Simulation summary

Crystal & Symmetry & Case & Functional & Result & observed \\
\hline
Cd1 Te1 & - & (110) face, 4.6 Å film & HSE06@PBE & ionization energy 5.76 eV & ionisation energy = 5.78 eV ((110) face, photothreshold) \\
TiSSe & - & As substituting for S in a sheet, 1 in 12 & PET-OMat-S (machine-learned potential) & substitution energy 1.89 eV & - \\
In3AsSb2 & I-4m2 & (100) surface, 6.8 Å film & LAK & ionization energy 4.76 eV & - \\
ZrWTe8 & P422 & - & PET-OMat-S (machine-learned potential) & formation energy -0.28 eV/atom & - \\